Simulation summary

With mBEEF, we obtain for Hf5In11 [P4mm] (remark: doubtful: it includes the strain energy of another functional's geometry) a formation energy of -0.2 eV per atom. Calculations on CaK2I4 [C2/m] with PET-MAD-S 1.6 (machine-learned potential) yield a formation energy of -1.9 eV per atom. With DFT (r2SCAN), we obtain for RbNaMnF5 [Pmmm] a formation energy of -2.9 eV per atom. With hybrid DFT (HSE06), we obtain for Ta5Mn4Co [P4/mmm] a formation energy of 0.2 eV per atom.